DFT results

SrLaMgTaO6 in Pc by DFT (r2SCAN) => e⁻ polaron eff. mass 6.8 mₑ
monoclinic Au2KRb3Sb2 in Pm, 197Au Mössbauer parameters by r2SCAN+rVV10 => electric quadrupole splitting at the gold nucleus -5.25 mm/s, principal component of the electric field gradient at the gold site -49.5 ×10²¹ V/m², EFG asymmetry parameter η at the Au site 0.04
orthorhombic SnAuCa4N2 in Amm2, 197Au Mössbauer parameters by DFT (r2SCAN) => electric quadrupole splitting at the gold nucleus -4.59 mm/s, principal component of the electric field gradient at the gold site -43.2 ×10²¹ V/m², EFG asymmetry parameter η at the Au site 0.09
orthorhombic phosphorus pentoxide (P2O5) in Fdd2, at a temperature of 600 K by DFT (r2SCAN) => a-axis lattice thermal conductivity 3.8 W/m-K, lattice contribution to the b-axis thermal conductivity 2.8 W/m-K, lattice thermal conductivity κl in the c direction 1.8 W/m-K
GaAsO4 in C2221, at 600 K by DFT (r2SCAN) => percent 4-phonon contribution to τ⁻¹ of heat-carrying phonons 12, Wigner coherence term as a percentage of total κL 12
Ba3SrSi8O8N8 in P1 by DFT (r2SCAN) => refractive index n for polarisation along θ = 6° from z, φ = 68° from x 1.824, refractive index n for polarisation along θ = 85° from z, φ = −94° from x 1.862, refractive index n for polarisation along θ = 88° from z, φ = 176° from x 1.883
tetragonal Al3ZnSc12 in P4/mmm by DFT (r2SCAN) => Curie temperature (Tc) 194 K, Weiss temperature θW 276 K
trigonal Au3RbSe2 in P-3m1 by r2SCAN+rVV10 => absolute value of eQV_zz/h at the gold nucleus 499 MHz, highest zero-field quadrupole resonance frequency of the Au nuclei 250 MHz